Simulation summary

formula & symmetry & case & method & result \\
\hline
moissanite-6H (SiC) & - & +3% strain along [0001], no Poisson relaxation & Tersoff (force field) & strain energy 15.30 meV/atom; axial stress under uniaxial loading (tensile positive) 15.80 GPa \\
CaF2 & Fm-3m & -2% biaxial strain in the (001) plane & PET-MAD-S 1.6 (machine-learned potential) & strain energy 6.020 meV/atom; average in-plane stress (tensile positive) -3.708 GPa \\
tetragonal ordered Ge₀.₇₅Si₀.₂₅ & P4̄m2 & +4.5% strain along [001], no Poisson relaxation & DFT (PBE) & strain energy 16.32 meV/atom; axial stress under uniaxial loading (tensile positive) 4.852 GPa \\
ScAlN2 & P4/mmm & +3.6% uniaxial strain along [110] & PET-MAD-S 1.6 (machine-learned potential) & strain energy 12.46 meV/atom; axial stress under uniaxial loading (tensile positive) 10.40 GPa \\
MgO & Fm-3m & +1.6% uniaxial strain along [001] & PET-OMAD-S (machine-learned potential) & strain energy 1.738 meV/atom; axial stress under uniaxial loading (tensile positive) 3.608 GPa \\
rock salt NaCl & - & under biaxial strain of +1.5% in the (001) plane & SevenNet-0+D3(BJ) (machine-learned potential) & strain energy 2.004 meV/atom; average in-plane stress (tensile positive) 0.949 GPa \\
NaCl-type CaSe & - & under biaxial strain of +2% in the (001) plane & DFT (PBE) & strain energy 6.643 meV/atom; average in-plane stress (tensile positive) 2.062 GPa \\
beta-AlLi & - & ε_[110] = -1%, uniaxial & PET-OMat-S (machine-learned potential) & strain energy 0.399 meV/atom; axial stress under uniaxial loading (tensile positive) -0.809 GPa \\